Mg2VN3 in Cmc21, interstitial N, in the growth that favours it most by r²SCAN with HSE06 band edges → defect formation energy E^f for a mid-gap Fermi level 3.38 eV
4H-SiC, Mg–F complex (Mg_Si–F_i) by DFT-HSE06 → total magnetic moment in charge state 0 1 μB, total magnetic moment in charge state -1 0 μB, total magnetic moment in charge state -3 0 μB
CdSiP2 in I-42d, (001) surface, ending in half a plane of P over CdSi, from the bulk band edges by DFT-HSE06 → ionization energy 6.12 eV
tetragonal Bi2OS2 in P4/nmm, migration of the Bi vacancy, ion charge: 3, path: the easiest by r²SCAN+rVV10 on a learned potential's paths → migration barrier E_m 0.67 eV
(210)-oriented cubic K3SbSe3 surface in P2_13, top layer Sb, then K and Se, from the bulk band edges by r²SCAN+rVV10 → ionization energy 4.49 eV
cubic Ga4As3P in P-43m by r²SCAN with HSE06 band edges → p-type pinning energy E_pin(p) − E_VBM -0.80 eV, n-type pinning energy below the conduction band minimum -0.16 eV
Ga0.875Fe0.125P in F-43m, random alloy by DFT-r2SCAN (remark: HSE06's gap comes out narrower than the semilocal one, so one of them is wrong) → ΔH_mix 22.6 meV atom⁻¹, symmetric Margules parameter W 0.414 eV per shared site, density ρ 4.07 g/cc, V/V_Vegard − 1 1.8 %
triclinic Pr2SiO4(CN2) in P-1, (100) facet, top layer N, then Pr, from the bulk band edges by DFT-HSE06 (remark: 4f levels left out) → ionization energy 5.81 eV